Calculated properties

Q: What does revPBE give for the (10-10) surface of IrCuAl2 (space group P63mc) (10.8 Å film)?
A: The near-Fermi-level density of states (DOS, window half-width ≈ 0.2 eV) is 0.337 states/eV per atom.